At the DFT (r2SCAN) level, ilmenite-type CaSnO3(01-12) shows a surface energy γ of 1.14 J/m^2.
At the r2SCAN+rVV10 level, Li2MgSnSe4 (I-4) shows a bulk modulus of 35 GPa.
According to DFT (r2SCAN), the point defect O_i in TaV5C4 (C2/m, monoclinic) has an interstitial oxygen binding energy of 3.58 eV, a volume occupied by a single inserted O atom of 1.5 Å^3 and a Δμ_tot of the cell upon incorporation of a single O atom of 0.05 μ_B.
According to r2SCAN+rVV10, TiV2O4 (C2/m, monoclinic) has a mean atomic volume of 10.2 Å^3/atom.
At the hybrid DFT (HSE06) level, Sr3CdO4 (Pm-3m, cubic) shows a theoretical energy gap of 1.85 eV.
According to DFT (r2SCAN), Ba2LaCu2CoO7 (Ima2) has a volumetric mass density of 6.29 g/cm^3, an energy above the lowest-energy combination of other phases of 3 meV per atom, a cohesive energy of the solid of 5.25 eV atom⁻¹ and an electronic density of states at the Fermi level N(EF) of 0.25 per eV per atom.
At the r2SCANh level, a neutral N vacancy in Sr2Si5N8 (Pmn21) (N-rich) shows a formation enthalpy of 4.75 eV.
At the r2SCAN+rVV10 level, La5Pb2Sb (Pbam, orthorhombic) shows a maximum local magnetic moment of 0.25 μ_B, a μ0M of 0.06 T, an absolute value of the spin polarization at EF of 2 % and an energy of the lowest non-ferromagnetic order relative to the ferromagnetic state of 16 meV per magnetic atom.
According to PBE0, Ba17SrCa9O27 (P3m1, trigonal) has a net magnetization of 0.00 μB per atom.
At the DFT (r2SCAN) level, LiCa7V8O16 (C2/m, monoclinic) shows a volumetric mass density of 4.42 g/cm^3, an energy above the lowest-energy combination of other phases of 41 meV per atom, a cohesive energy of the solid of 5.78 eV atom⁻¹ and an electronic density of states at the Fermi level N(EF) of 0.36 per eV per atom.
According to the study of doping limits (r2SCAN+rVV10, against HSE06's band edges), ScSbTe3 (R3m) has a Fermi-level limit for hole doping, measured upward from the top of the valence band of -0.57 eV and an n-type dopability limit below the conduction-band minimum (CBM) of 0.72 eV.
According to r2SCAN+rVV10, ScF3 (P6/mmm, hexagonal) has a net magnetization of 0.00 μB per atom.